DFT results

| crystal | space group | case | experiment | functional | remark | result |
|---|---|---|---|---|---|---|
| Pt3Se4Te2 (010) surface | C2/m | 5.8 Å slab | - | PBE | - | N(E) within ~0.2 eV of EF 0.613 states/eV per atom |
| SnC (tin carbide) | P63mc | (10-10) face, 9.2 Å thick hydrogen-passivated film | - | HSEsol | - | electron affinity 2.35 eV |
| anti-NiAs-type niobium nitride | - | neutral Vac_Nb center, in the nitrogen-rich limit, using a cell of 36 atoms | - | PBE | - | E_form -0.35 eV |
| InSc2N3 (10-10) surface | P-3m1 | 8.4 Å slab | - | SCAN | - | ionisation energy 3.76 eV |
| WO2Cl2 (tungsten dichloride dioxide) | Pmc21 | - | WO2Cl2 (phase not stated): density 4.67 g/cm³ | rev-vdW-DF2 | - | unit-cell edge length a 8.002 Å; b lattice parameter 3.870 Å; cell length c 7.664 Å; calculated density 4.012 g cm⁻³; avg. NN distance rNN 1.997 Å; average spacing between neighboring layers 8.002 Å |
| Sn2SiGe3 | P3m1 | neutral Ge_i center, simulation box of 24 atoms | - | rev-vdW-DF2 | - | N(E) within ~0.4 eV of EF 0.174 states/eV per atom |
| W3NbS7Se | P3m1 | Cl_S center (site 1 of 7), 1 out of 21 | - | r2SCAN+D3(BJ) | doubtful: the average over energy may be far from the value at the Fermi level itself, and can even change the other way | N(E) within ~0.4 eV of EF 0.180 states/eV per atom |
| NaCl-type thorium monosulfide (110) surface | - | 4.0 Å slab | - | PBEsol | - | surface formation energy 1.45 J/m^2 |
| YAgW2O8 | C2/m | - | - | vdW-DF-cx | - | E_f -2.46 eV/atom |
| BaHCl | P4/nmm | (100) surface, 10.9 Å film | - | PBEsol | - | slab thickness between the outermost nuclei 8.741 Å; minimum distance between any two atoms 2.505 Å |
| AuCuSn2 | - | (10-10) film, about 7 Å thick, with Bi for the outermost Sn | - | revPBE | doubtful | N(E) within ~0.2 eV of EF 0.342 states/eV per atom |
| zinc-blende aluminum phosphide | F-43m | - | - | LDA | - | highest Gamma-point phonon wavenumber of the calculated cell 444.4 cm⁻¹ |